Computed values

HSE06+D3(BJ) gives CdI2-type SiS2 (P-3m1) an absorption edge at α = 10 μm⁻¹ of 4.556 eV, an optical reflectivity at a wavelength of 589 nm of 21.00 %, a real part of the complex refractive index at 589 nm of 2.692, a k (589 nm) of 0.000, a real part of the complex refractive index at 193 nm of 3.523 and a k (193 nm) of 1.415. DFT (r2SCAN) predicts that Y3C2 (No. 166) (at 0.5 GPa) has a DOS within ~0.2 eV of EF of 0.271 states/eV per atom. DFT (r2SCAN) predicts that C4H4As8 (No. 14) (at 12 GPa) has a cell volume per atom of 13.4 Å³ per atom. DFT-PBEsol predicts that MnPt4Al5 (No. 123) has a c13 of 174.7 GPa, a c33 of 201.1 GPa, a c44 of 85.62 GPa, a maximum spin magnetic moment on a single atom of 2.069 Bohr magnetons and a VRH Poisson's ratio of 0.415. sX-LDA predicts that C3I6 (No. 2) (in the C3Br6 lattice) has a computed minimum direct band gap of 0.889 eV. hybrid DFT (HSE06) gives Mg2SiO4 (No. 164) a computed VBM–CBM gap of 6.67 eV. Experimentally, Mg2SiO4 (forsterite, Pnma) has a band gap of 8.7 eV (300 K, normal-incidence specular reflectance). DFT-PBEsol predicts that GaScN2 (No. 156) (at 1.5 GPa) has an a-axis lattice constant of 3.350 Å, a cell length c of 5.212 Å, a mass density of 4.677 g cm⁻³, a mean nearest-neighbour distance of 1.978 Å, a distance from gallium to the closest atom in its first coordination shell of 1.938 Å and a distance from Ga to its farthest first-shell neighbor of 2.007 Å. hybrid DFT (HSE06) gives Fe2MnGe3 (No. 65) a computed VBM–CBM gap of 0.00 eV.